Calculated properties

Task: estimate the PBEsol result for ZnCdSn2P2As2 (C2) (+1% uniaxial strain along [001]).
Answer: energy difference ΔE with respect to the unstrained lattice 0.416 meV/atom and stress along the uniaxial loading direction (positive for tension) 0.539 GPa

Q: What does non-SCC DFTB (tight binding) give for β-cristobalite SiO2 (#122) (ε_[110] = -1%, uniaxial)?
A: The energy difference ΔE with respect to the unstrained lattice is 0.210 meV/atom and the stress along the uniaxial loading direction (positive for tension) is -0.476 GPa.

Q: What does r2SCAN give for the lithium oxide Li2O (#136) (ε_[100] = +1.5%, uniaxial) (remark: doubtful: the cell isn't fully relaxed)?
A: The energy difference ΔE with respect to the unstrained lattice is 0.660 meV/atom and the stress along the uniaxial loading direction (positive for tension) is -0.474 GPa.

Q: What does PET-OMat-S (machine-learned potential) give for CuMoO4-III (#2) ((010) biaxial strain, ε = -1.5%) (remark: not the ground state)?
A: The energy difference ΔE with respect to the unstrained lattice is 2.701 meV/atom and the average in-plane stress (tensile positive) is -2.526 GPa.

Task: estimate the PET-MAD-S 1.6+D3(BJ) (machine-learned potential) result for Mg2PbSiSb4 (#82) ((001) biaxial strain, ε = +1.6%).
Answer: energy difference ΔE with respect to the unstrained lattice 2.507 meV/atom and average in-plane stress (tensile positive) 0.762 GPa

Task: estimate the PBEsol result for the lead cadmium tin selenide PbCdSn2Se4 (#10) ((001) biaxial strain, ε = -0.8%).
Answer: energy difference ΔE with respect to the unstrained lattice 0.745 meV/atom and average in-plane stress (tensile positive) -0.580 GPa

Q: What does MACE-MPA-0 (machine-learned potential) give for Sn2Ge2SSe3 (#160) (ε_[11-20] = +1.5%, uniaxial) (remark: doubtful: it relaxed to a cell whose proportions differ from the given one's by over 8%)?
A: The energy difference ΔE with respect to the unstrained lattice is -2.325 meV/atom and the stress along the uniaxial loading direction (positive for tension) is 0.603 GPa.

Task: estimate the rVV10 result for SnGe3SeTe3 (#6) ((001) biaxial strain, ε = -0.5%).
Answer: energy difference ΔE with respect to the unstrained lattice 0.315 meV/atom and average in-plane stress (tensile positive) -0.341 GPa

Task: estimate the r2SCAN result for CsRb2InBr3Cl (Pm) (-1.6% biaxial strain in the (001) plane).
Answer: energy difference ΔE with respect to the unstrained lattice 0.948 meV/atom and average in-plane stress (tensile positive) -0.236 GPa

Q: What does SevenNet-0 (machine-learned potential) give for Ti2W intermetallic (#139) ((001) biaxial strain, ε = +1.5%)?
A: The energy difference ΔE with respect to the unstrained lattice is 3.880 meV/atom and the average in-plane stress (tensile positive) is 2.534 GPa.

Q: What does r2SCAN give for SnPbGe2Si8 (P1) (+1.2% biaxial strain in the (010) plane)?
A: The energy difference ΔE with respect to the unstrained lattice is 3.407 meV/atom and the average in-plane stress (tensile positive) is 1.955 GPa.

Task: estimate the PET-OMat-S (machine-learned potential) result for the scandium calcium bismuth oxide ScCa2BiO6 (#146) ([0001], [11-20] shear strain component = +3.38%).
Answer: energy difference ΔE with respect to the unstrained lattice 3.169 meV/atom and τ_shear 2.175 GPa

Q: What does PBEsol give for the barium yttrium copper selenide BaYCuSe3 (#63) ((001) biaxial strain, ε = -3%)?
A: The energy difference ΔE with respect to the unstrained lattice is 17.31 meV/atom and the average in-plane stress (tensile positive) is -3.941 GPa.

Task: estimate the r2SCAN result for the indium aluminum gallium selenide In2AlGaSe4 (#1) (under biaxial strain of +1.6% in the (001) plane, other dimensions fixed) (remark: doubtful: the cell's symmetry or starting geometry may have kept it from a lower structure).
Answer: energy difference ΔE with respect to the unstrained lattice 2.972 meV/atom

Q: What does r2SCAN give for RuAl2 intermetallic (#70) ((001) biaxial strain, ε = -1%)?
A: The energy difference ΔE with respect to the unstrained lattice is 3.444 meV/atom and the average in-plane stress (tensile positive) is -4.113 GPa.

Task: estimate the PBEsol result for Al3NP2 (P-4m2) (+3% uniaxial strain along [001]).
Answer: energy difference ΔE with respect to the unstrained lattice 3.485 meV/atom and stress along the uniaxial loading direction (positive for tension) 2.390 GPa

Task: estimate the PET-OMAD-S (machine-learned potential) result for Hg3Zn5S5Se3 (#156) ((0001) biaxial strain, ε = +2.4%).
Answer: energy difference ΔE with respect to the unstrained lattice 8.368 meV/atom and average in-plane stress (tensile positive) 2.412 GPa

Task: estimate the PBEsol result for CsScGeBr6 (#149) ([11-20], [0001] shear strain component = +4.5%).
Answer: energy difference ΔE with respect to the unstrained lattice 1.112 meV/atom and τ_shear 0.197 GPa

Q: What does PET-OMAD-S (machine-learned potential) give for MgTl2SiSe4 (#121) ((001) biaxial strain, ε = +2%)?
A: The energy difference ΔE with respect to the unstrained lattice is 3.238 meV/atom and the average in-plane stress (tensile positive) is 0.969 GPa.

Task: estimate the GFN1-xTB (tight binding) result for AlB3P2As2 (P3m1) (+2% biaxial strain in the (0001) plane).
Answer: energy difference ΔE with respect to the unstrained lattice 9.535 meV/atom and average in-plane stress (tensile positive) 5.061 GPa

Q: What does r2SCAN give for Zn7Se4S2Te (#8) ([001], [010] shear strain component = +3.6%)?
A: The energy difference ΔE with respect to the unstrained lattice is 3.837 meV/atom and the τ_shear is 1.515 GPa.

Task: estimate the r2SCAN result for the sodium lithium zirconium selenide NaLiZrSe3 (#12) ((001) biaxial strain, ε = -0.8%).
Answer: energy difference ΔE with respect to the unstrained lattice 0.886 meV/atom and average in-plane stress (tensile positive) -0.800 GPa

Q: What does PET-MAD-S 1.6+D3(BJ) (machine-learned potential) give for the barium zinc hydride Ba2ZnH6 (#164) (under biaxial strain of +2.4% in the (0001) plane, other dimensions fixed)?
A: The energy difference ΔE with respect to the unstrained lattice is 5.706 meV/atom and the average in-plane stress (tensile positive) is 2.748 GPa.

Task: estimate the HSE06 result for PbSi2CGe2 (#156) (under biaxial strain of +3% in the (11-20) plane, other dimensions fixed).
Answer: energy difference ΔE with respect to the unstrained lattice 22.89 meV/atom and average in-plane stress (tensile positive) 5.604 GPa